{"formula": "B-Ta2O5(110) slab", "sg": "C2/c, monoclinic", "case": "film 9.1 angstroms in thickness", "xc": "DFT (r2SCAN)", "ionization potential [eV]": 6.86}
{"formula": "monoclinic Hf3Zr2SSe9", "sg": "Cm, monoclinic", "case": "two-dimensional structure, 2-layer-thick film", "xc": "HSE06+D3", "calculated band gap [eV]": 1.21}
{"formula": "trigonal Hf2TiSiC4", "sg": "P3m1, trigonal", "case": "Sc dopant on a Ti site (Sc_Ti), 1 out of 4", "xc": "r2SCAN+D3(BJ)", "substitution energy [eV]": 1.32}
{"formula": "NbVO5", "sg": "P4/nmm", "case": "(100) surface, 16.9 Å film", "xc": "HSEsol", "calculated smallest direct gap [eV]": 3.096}
{"formula": "C14 Be2W", "sg": "P63/mmc, hexagonal", "case": "neutral Be-on-W antisite defect (Be_W), 36-atom host supercell", "xc": "rMGGAC", "density of states within about 0.4 eV of the Fermi level [states/eV per atom]": 0.223}
{"formula": "hexagonal Nb4B2SnGe", "sg": "P-6m2, hexagonal", "case": "neutral Sn-on-Ge antisite defect (Sn_Ge), 32-atom host supercell", "xc": "hybrid DFT (HSE06)", "density of states within about 0.4 eV of the Fermi level [states/eV per atom]": 0.393}
{"formula": "1T-TiTe2", "sg": "P-3m1", "case": "Nb substituting for Ti, 1 in 9", "xc": "rev-vdW-DF2", "substitution energy [eV]": 0.97}
{"formula": "tetragonal Ti5Au2Al", "sg": "I4/mmm, tetragonal", "case": "neutral Al-on-Ti antisite defect (Al_Ti) (next to 2 Al, 4 Au and 6 Ti), pure-element reservoirs, 32-atom supercell", "xc": "DFT (PBEsol)", "formation energy [eV]": -0.01}
{"formula": "orthorhombic ZrPt4Pd(010) slab", "sg": "Cmcm, orthorhombic", "case": "film 17.8 angstroms in thickness", "xc": "DFT (LDA)", "work function [eV]": 4.81}
{"formula": "monoclinic Mg3SnSTeSe2", "sg": "Cm, monoclinic", "xc": "DFT (PBEsol)", "calculated band gap [eV]": 0.50}
{"formula": "NpI3", "sg": "Cmcm", "case": "sheet, 3 layers", "xc": "r2SCAN+D3(BJ)", "largest spin moment on one atom [μB]": 3.867}
{"formula": "tetragonal Fe2PtPd(110) slab", "sg": "P4/mmm, tetragonal", "case": "film 3.8 angstroms in thickness", "xc": "PBEsol+SOC", "remark": "doubtful", "density of states within about 0.2 eV of the Fermi level [states/eV per atom]": 1.079}